{"compound": "trigonal V₃Se₂Te₄", "space_group": "P3m1", "system": "FM", "method": "HSE06+D3(BJ)", "magnetic moment per atom [μB/atom]": 0.3}
{"compound": "orthorhombic ordered Cd₀.₇₅Hg₀.₂₅Te", "space_group": "Fmm2", "system": "uniaxially strained by +1.5% along [110]", "method": "HSE06", "lattice parameter a [Å]": 9.280, "unit-cell parameter b [Å]": 9.413, "c-axis length [Å]": 13.01, "density [g/cc]": 6.126, "mean NN distance [Å]": 2.843, "shortest Cd nearest-neighbour distance [Å]": 2.843}
{"compound": "cubic MgCoMn₂", "space_group": "F4̄3m", "system": "using the Mn₂CoAl cell parameters", "method": "PBEsol", "remark": "doubtful", "magnetic moment per atom [μB/atom]": 0.3}
{"compound": "Mn3HgS4", "space_group": "Pmm2", "method": "PET-OMat-S (machine-learned potential)", "remark": "not the ground state", "average volume per atom [Å3/atom]": 23}